In the lab, unstrained Sn2SbS2I3 (orthorhombic, Cmcm) shows a band gap of 1.65 eV. Sn2SbS2I3 in Cmcm (+3% (010) biaxial strain, out-of-plane dimension fixed) was studied in DFT-LDA, where its calculated energy gap equals 0.47 eV. Within r2SCAN meta-GGA, Ca6BiSiN2 in Fm-3m is found to have a V/N of 22.6 Å^3/atom. ordered LiCl0.5I0.5 in P3m1 was studied in rSCAN, where its calculated min. direct gap equals 4.526 eV. sodium gold rhenium oxide (NaAuRe2O8) in I-4 (at a pressure of 3 GPa) was studied in DFT (PBEsol), where its relative volume change equals -6.087 %. the W-Ir-Pt compound W2IrPt in Pmm2 was studied in DFT (PBE), where its E_form equals -0.28 eV per atom. titanium chromium nitride (TiCrN2) in P-3m1 (ε_biax = +1% in the (0001) plane) was studied in PET-OMat-S (machine-learned potential), where its E_strained − E_unstrained equals 2.436 meV atom⁻¹ and its mean biaxial stress (tension positive) equals 4.216 GPa. Within DFT (PBE), MgZnO2 in P3m1 (-2% uniaxial strain along [0001]) is found to have a static εr of 7.9. Ga4P2AsSb in Amm2 was studied in DFT (PBE), where its ΘD (elastic) equals 334.3 K. Within GLLB-SC, ordered Hf0.5Zr0.5S2 in P-4m2 is found to have a hole effective mass (harmonic mean over directions) of 0.487 m_e. CsCl-type cobalt aluminide was studied in DFT-LDA, where its near-Fermi-level density of states (DOS, window half-width ≈ 0.2 eV) equals 0.408 states/eV per atom and its mean Fermi velocity ⟨vF⟩ equals 3.339 10⁵ m/s. Sb6TeSe5 in P3m1 was studied in DFT-LDA (remark: doubtful: the gap is so narrow that the bands may be crossed or inverted), where its calculated min. direct gap equals 0.175 eV. Within PET-OMat-S (machine-learned potential), InGa3Sb3As in Cm is found to have an E_form of -0.16 eV per atom.